PBEsol ΔSCF on r2SCAN+rVV10 geometries predicts that a surface O atom (bonded to H and Si, and to In of the adsorbate; donating an H bond to O; 0.1 Å below the adsorbate-free surface's top heavy atom) beside intact adsorbed InI3 on low-cristobalite SiO2 (101) facet terminated by single silanols at 4.9/nm² (adsorption density 0.61 nm⁻²) (remark: its lab check passed, but had no case like this) has an O 1s core ionization energy (relative to the vacuum level of the surface with no adsorbate, calibrated using one experimental peak) of 538.97 eV and a ΔBE(O 1s) vs. the substrate peak of 1.02 eV.